DFT results

r2SCAN+D3(BJ) run on Mg2Ga2S2Se3, 2D slab finished: ionization energy = 5.14 eV
GGA-PBEsol run on (010) LiTlZnSe2 surface [C2/m, #12], t_film = 8.3 Å finished: ionization energy = 5.00 eV
LDA run on (001) YSeO3F surface [P2_1/c, #14], t_film = 3.5 Å finished: ionization energy = 7.70 eV
GGA-PBEsol run on dibarium silicide (Ba2Si) [Pnma, #62], (010) face, t_film = 7.9 Å finished: ionization energy = 2.29 eV
HSE06 run on (010) Ta2VO6 surface [C2/m, #12], t_film = 3.7 Å finished: ionization energy = 4.77 eV
GGA-PBEsol run on potassium uranate (K2UO4) [I4/mmm, #139], (001) face, t_film = 19.8 Å finished: ionization energy = 4.01 eV
GGA-PBEsol run on MgCdZn3Te5, (010) film, about 9 Å thick (on the ordered crystal's own axes), with S for the outermost Te finished: ionization energy = 5.49 eV
r²SCAN run on PdNi4S8 [F-43m], (001) surface, 4.7 Å film finished: ionization energy = 5.55 eV
HSE06 run on (100) Pb2SeTe surface [I4_1/amd, #141], t_film = 15.7 Å finished: ionization energy = 4.70 eV
GGA-PBEsol run on strontium hydride fluoride (SrHF) [P4/nmm, #129], (100) face, t_film = 14.3 Å finished: ionization energy = 3.84 eV
r²SCAN run on Ge6TeSe5 [Cm], (010) surface, 5.9 Å film finished: ionization energy = 5.32 eV
LDA run on (001) CsVSe2 surface [C2/c, #15], t_film = 10.6 Å finished: ionization energy = 3.69 eV
GGA-PBEsol run on (100) RbLi2F3 surface [I4/mmm, #139], t_film = 5.8 Å finished: ionization energy = 6.77 eV
LDA run on ZrBrCl, neutral Br antisite on the Cl site (Br_Cl) in a sheet, simulation box of 36 atoms (remark: doubtful) finished: ionization energy = 4.24 eV
SOGGA run on (10-10) SnHgS2 surface [P-3m1, #164], t_film = 12.6 Å finished: ionization energy = 5.36 eV
r2SCAN+D3(BJ) run on ZrTi2Se6 [C2/m, #12], 2D slab, 2 monolayers finished: ionization energy = 5.49 eV
r²SCAN run on (010) SrPb4Se5 surface [Immm, #71], t_film = 9.2 Å finished: ionization energy = 4.63 eV
r2SCAN+SOC run on LaMnSbO6 [P312], (11-20) surface, 5.1 Å film finished: ionization energy = 6.55 eV
r²SCAN run on (010) MgCd2STe2 surface [Cm, #8], t_film = 11.0 Å finished: ionization energy = 5.93 eV
r2SCAN+D3(BJ) run on ZrSnS4 [C2/c, #15], 2D slab, 2 monolayers finished: ionization energy = 7.04 eV
r2SCAN+D3(BJ) run on TlCl2Br [Cm, #8], 2D slab, 2 monolayers (remark: doubtful) finished: ionization energy = 7.54 eV
r²SCAN run on (010) Y2SSe2 surface [Immm, #71], t_film = 5.6 Å finished: ionization energy = 5.87 eV
HSE12 run on strontium lanthanum gallate (SrLaGaO4) [I4mm, #107], (100) face, t_film = 5.8 Å finished: ionization energy = 5.29 eV
MVS run on (010) Sr2FeO3 surface [Immm, #71], t_film = 7.6 Å finished: ionization energy = 1.76 eV